Relaxed structures from a DFT study of Zn2SnO4 (P4122) with Ga on 12.5% of the Zn sites (3.1×10²¹ cm⁻³); periodic array of neutral dopants, site beside 6 O, at the undoped r2SCAN lattice

They can include metastable forms, forms that only their symmetry keeps from distorting, and reference structures, such as a clean host or a free molecule. Many lattices were held, and may come from another functional.

A doped cell (1 Ga, 16 O, 4 Sn and 7 Zn atoms), relaxed in r2SCAN on the undoped crystal's lattice:
28
Lattice="6.133 0 0 0 6.133 0 0 0 8.6148" pbc="T T T"
O 4.653 0.104 0.034
Ga 0 1.417 0
Sn 3.066 1.419 0
O 4.629 2.883 0.065
Zn 1.529 4.573 1.094
O 6.097 1.558 1.989
O 3.217 1.564 2.063
Sn 4.694 3.071 2.172
O 3.202 4.567 2.209
O 6.061 4.577 2.216
Zn 4.738 6.13 2.179
Zn 1.565 1.556 3.216
O 4.565 3.199 4.238
Sn 3.066 4.712 4.307
Zn 0 4.757 4.307
O 4.578 6.09 4.252
O 1.568 3.199 4.377
O 1.555 6.09 4.363
Zn 4.568 1.556 5.399
Sn 1.439 3.071 6.443
O 0.072 4.577 6.398
O 2.931 4.567 6.406
Zn 1.395 6.13 6.435
O 0.036 1.558 6.625
O 2.916 1.564 6.551
Zn 4.604 4.573 7.521
O 1.504 2.883 8.55
O 1.48 0.104 8.58

A doped cell (GaSn4Zn7O16), relaxed in r2SCAN on the undoped crystal's lattice:
{"group": "C2", "cell": {"a": 8.673, "b": 8.673, "c": 8.615, "beta": 90.0}, "sites": [["Ga", "2a", 0, 0.2556, 0], ["O", "4c", 0.1101, 0.6341, 0.1163], ["O", "4c", 0.1105, 0.3655, 0.384], ["O", "4c", 0.1217, 0.131, 0.6197], ["O", "4c", 0.1253, 0.8701, 0.8845], ["O", "4c", 0.1265, 0.3853, 0.8711], ["O", "4c", 0.1271, 0.1278, 0.124], ["O", "4c", 0.1316, 0.8775, 0.3642], ["O", "4c", 0.1358, 0.6094, 0.6368], ["Sn", "4c", 0.1333, 0.3655, 0.6248], ["Sn", "4c", 0.1336, 0.6355, 0.8763], ["Zn", "2b", 0, 0.7459, 0.5], ["Zn", "4c", 0.1089, 0.8875, 0.1259], ["Zn", "4c", 0.1131, 0.1119, 0.3777], ["Zn", "4c", 0.2449, 0.5003, 0.2509]]}
